formula	space group	system	functional	remark	result
MgAuZn intermetallic	Imma	-	DFT (PBEsol)	-	formation energy -0.4 eV/atom
PtAgCu2 intermetallic	P4mm	-	MACE-MPA-0 (machine-learned potential)	-	bulk modulus 135 GPa
Si2Ge3C	Imm2	under biaxial strain of +1% in the (001) plane	hybrid DFT (HSE06)	-	lowest optical phonon at the zone centre (negative if imaginary) 107.7 cm⁻¹
Al4PAs2Sb	I-4	-	DFT (r2SCAN)	-	transverse speed of sound in a polycrystal 3.457 km/s; elastic Debye temperature 397.8 K
chromium molybdenum iron silicide CrMo2Fe6Si3	Immm	-	DFT (r2SCAN)	doubtful: it relaxed to a cell whose proportions differ from the given one's by over 8%	net magnetic moment 0.4 μB/atom
ordered Cd0.6Hg0.4Se	I-4m2	+2% [100] uniaxial strain, lateral dimensions fixed	DFT (PBEsol)	-	energy relative to the unstrained cell 2.667 meV/atom; uniaxial stress, positive in tension 1.496 GPa
MoGeO2	C2/m	-	DFT (PBEsol)	doubtful: it relaxed to a cell whose proportions differ from the given one's by over 8%	volume 12 Å³/atom
Si3C	P3m1	external pressure of 20 GPa	hybrid DFT (HSE06)	-	computed band gap 0.0 eV
WSe2O	P4/mmm	-	hybrid DFT (HSE06)	-	density of states within about 0.4 eV of the Fermi level 0.274 states/eV per atom
MgZn3S2Se2	R3m	ε_[0001] = +1%, uniaxial	MACE-MPA-0 (machine-learned potential)	-	volume 23 Å³/atom
Cu2Hg2Sc2TeS5	P1	-	DFT (PBEsol)	-	bulk modulus 63 GPa
sodium scandium oxide NaScO2	I41/amd	-	DFT (PBEsol)	-	lowest optical phonon at the zone centre (negative if imaginary) 120.0 cm⁻¹; mean lattice thermal conductivity at 300 K 6.024 W/(m K); lattice thermal conductivity across the c axis at 300 K 6.832 W/(m K); lattice thermal conductivity along the c axis at 300 K 4.410 W/(m K); mean lattice thermal conductivity at 300 K with a single isotope of each element 6.026 W/(m K)
SnSiO4	I-4	at 2.5 GPa	DD-RSH-CAM	-	computed smallest direct gap 8.113 eV
Lu2ZnIn	I4/mmm	-	DFT (r2SCAN)	-	computed band gap 0.0 eV
sodium gold sulfide NaAuS3	C2/c	-	HSEsol	-	computed band gap 2.3 eV
RbNiSbF6	P3	-	DFT (PBEsol)	without LO-TO splitting	highest zone-center phonon frequency 452 cm-1